{"compound": "C20H18Cr", "space_group": "P21/c", "method": "r2SCAN+rVV10", "net spin moment [μB/atom]": 0.0}
{"compound": "VW4Se10", "space_group": "R3m", "method": "r2SCAN+rVV10", "N(EF) including spin-orbit coupling [per eV per atom]": 0.06}
{"compound": "Rb4PbU3S12", "space_group": "Im-3m", "method": "r2SCAN+rVV10", "mean Bader charge on rubidium atoms [e]": 0.85, "mean Bader charge on lead atoms [e]": 1.15, "mean Bader charge on uranium atoms [e]": 2.15, "mean Bader charge on sulfur atoms [e]": -0.92}
{"compound": "YScNiZn", "space_group": "F-43m", "method": "r2SCAN", "modulus of elasticity in shear [GPa]": 26.0, "tensile modulus [GPa]": 70.8, "Poisson's ratio": 0.36, "calculated density [g/cc]": 5.66, "K [GPa]": 84.6, "elastic anisotropy index Aᵁ": 0.39}
{"compound": "HgAl2Br8", "space_group": "C2/m", "method": "r2SCAN+rVV10 shifted to the HSE06 gap", "refractive index for 589 nm light polarised parallel to the b-axis": 1.91, "refractive index at 589 nm in a direction 39° from the a axis": 1.97, "RI at 589 nm (36° from the c axis)": 1.99}
{"compound": "Y2Zn3Ga5", "space_group": "Ibam", "method": "r2SCAN", "ε2^inter(0.5 eV)": 27, "ε2^inter(0.75 eV)": 43, "ε2^inter(1 eV)": 42, "ε2^inter(1.25 eV)": 35, "ε2^inter(1.5 eV)": 35, "ε2^inter(2 eV)": 30}
{"compound": "FrMo(SO4)2", "space_group": "P-3", "method": "HSE06", "calculated Eg [eV]": 3.9}
{"compound": "C15H13MnN2O4", "space_group": "P-1", "method": "r2SCAN+rVV10", "C 2p electron count per atom (filled states)": 2.6, "occupied C 2p band center relative to the valence band maximum [eV]": -5.38, "O 2p electron count per atom (filled states)": 4.4, "occupied O 2p band center relative to the valence band maximum [eV]": -5.61}